DFT results

crystal; space group; method; result
tetragonal Ba2 Nb1 O6 Tl1; I4/m; r²SCAN; "m* of holes parallel to the (001) plane 0.97 m_e; m_h* along c 0.84 m_e"
monoclinic Ag1 In1 O8 Se2; C2/m; r²SCAN; "m_h* along b 3.8 m_e; hole mass along an axis tilted 2° from [101] 4.7 m_e; hole mass along an axis tilted 9° from [101̄] 38 m_e"
rhombohedral S1 Se3 Sn2; R3̄m; r2SCAN+rVV10; "m* of holes parallel to the (001) plane 1.0 m_e; m_h* along c 0.70 m_e"
C14H14CuN8O12; P-1; r2SCAN+rVV10; "hole effective mass m_h* at 22° from [100] 39 m_e; m_h* (22° from b*) 50 m_e"
tetragonal Cr1 Cu1 O3 S1 Sr2; P4/nmm; r²SCAN; m* of holes parallel to the (001) plane 2.6 m_e
triclinic C₁₀H₂₁ClCuN₃Si; P1̄; r2SCAN+rVV10; "m_h* (5° from b) 9.0 m_e; hole effective mass m_h* at 24° from [100] 33 m_e"
orthorhombic Cs1 F5 Te1; Pnma; r²SCAN; "m_h* along b 7.8 m_e; hole effective mass along the a axis 29 m_e; m_h* along c 42 m_e"
rhombohedral Cm₂H₄Te; R3̄m; r²SCAN; "m* of holes parallel to the (001) plane 0.54 m_e; m_h* along c 1.2 m_e"
Cs2SrCl4; Pbam; r2SCAN+rVV10; "m_h* along c 5.5 m_e; m_h* along b 6.3 m_e; hole effective mass along the a axis 8.6 m_e"
C7H5Cl2NO; Cc; r2SCAN+rVV10; "m_h* along b 4.1 m_e; valence-band hole effective mass at an angle of 4° to c 6.2 m_e; hole effective mass at 4° from the normal to the bc plane 16 m_e"
triclinic C₁₂H₁₆I₃KMnO₁₅; P1; r2SCAN+U+rVV10; "hole effective mass along the a axis 0.62 m_e; effective mass of holes at 3° to the ab-plane normal 12 m_e"
orthorhombic Cd1 Fr1 S3 Y1; Cmcm; r2SCAN+rVV10; "m_h* along b 1.3 m_e; hole effective mass along the a axis 1.7 m_e; m_h* along c 2.4 m_e"
hexagonal Al4 K1 Na3 O16 Si4; P6₃; r²SCAN; m_h* along c 3.5 m_e
trigonal Cl6 Pd1 Sc1 Tl1; P312; r2SCAN+rVV10; "m* of holes parallel to the (001) plane 3.9 m_e; m_h* along c 3.1 m_e"
KLaMgBr6; P-31c; r2SCAN+rVV10; "m* of holes parallel to the (001) plane 15 m_e; m_h* along c 2.4 m_e"
monoclinic C₁₃H₁₄FNO₇S; P2₁; r2SCAN+rVV10; hole effective mass at 2° from the normal to the bc plane 26 m_e
orthorhombic Cl1 Dy1 O3 Se1; Pnma; r²SCAN; "hole effective mass along the a axis 2.7 m_e; m_h* along c 4.2 m_e; m_h* along b 8.3 m_e"
monoclinic Cs1 F2 I1 Tl2; P2₁/m; r2SCAN+rVV10; "effective mass of holes at 6° to the ab-plane normal 0.76 m_e; hole effective mass m_h* at 6° from [100] 3.0 m_e; m_h* along b 4.2 m_e"
tetragonal B1 Br2 Cs1 F4 Pb1; P4̄m2; r2SCAN+rVV10; "m* of holes parallel to the (001) plane 0.35 m_e; m_h* along c 17 m_e"
rhombohedral Ba3 Er4 O9; R32; r²SCAN; "m* of holes parallel to the (001) plane 5.2 m_e; m_h* along c 1.9 m_e"
tetragonal Ba3 O12 Sr1 Ti4; I4mm; r²SCAN; m* of holes parallel to the (001) plane 1.0 m_e
InGaUCl6; P-31c; r2SCAN+U; "m* of holes parallel to the (001) plane 0.90 m_e; m_h* along c 2.0 m_e"
trigonal Ba3 Ge2 O8 Zn1; P3̄m1; r²SCAN; "m* of holes parallel to the (001) plane 4.3 m_e; m_h* along c 2.6 m_e"
rhombohedral Al1 Li4 O8 Rh3; R3̄m; r²SCAN; "m* of holes parallel to the (001) plane 2.9 m_e; m_h* along c 4.2 m_e"
Tl3PmSb2S6; C2/m; r2SCAN+rVV10; "hole effective mass m_h* at 15° from [100] 0.56 m_e; effective mass of holes at 15° to the ab-plane normal 1.4 m_e; m_h* along b 2.0 m_e"
orthorhombic F1 K2 O3 P1; Pnma; r²SCAN; "m_h* along b 2.6 m_e; m_h* along c 3.0 m_e; hole effective mass along the a axis 44 m_e"
orthorhombic B3 H2 Na3 O7; Pnma; r²SCAN; "hole effective mass along the a axis 4.7 m_e; m_h* along c 14 m_e"
monoclinic Np1 S6 Tl3 U2; C2/m; r2SCAN+rVV10; "m_h* along b 0.13 m_e; hole effective mass along the a axis 2.5 m_e"
monoclinic As2 O8 Sr1 Ti1; C2/m; r²SCAN; "m_h* along b 1.6 m_e; valence-band hole effective mass at an angle of 29° to c 2.6 m_e; hole effective mass at 29° from the normal to the bc plane 48 m_e"
monoclinic B5 Co1 O10 Sm1; P2₁/c; r2SCAN+U; "valence-band hole effective mass at an angle of 5° to c 25 m_e; m_h* along b 27 m_e"
RaH2Cl4; Fddd; r2SCAN+rVV10; "hole effective mass along the a axis 3.6 m_e; m_h* along c 4.8 m_e; m_h* along b 5.1 m_e"
orthorhombic C4 Ca2 Ni1; Ibam; r²SCAN; "m_h* along c 0.28 m_e; m_h* along b 7.6 m_e; hole effective mass along the a axis 11 m_e"